First-principles data

InGaZnO<sub>4</sub> with an amorphous structure, O atom (bonded to 1 In, 1 Ga and 1 Zn at 1.87 to 2.10 Å), defect-free, quenched sample 4
functional: HSE06 on r²SCAN geometries
remark: such values missed their lab check; a learned potential made the glass
C_Q(¹⁷O): 4.57 MHz

PhSH adsorbed on dried amorphous SiO2, with strained, exposed Si and 1.4 free OH per nm², coverage 0.69 per nm², intact
functional: RPBE-D3//r²SCAN+rVV10
remark: the same calculation in r2SCAN+rVV10 missed its lab check; one small patch, and a learned potential made the glass; the surface is metastable, as it has a lower form
adsorption energy (negative if bound): -1.02 eV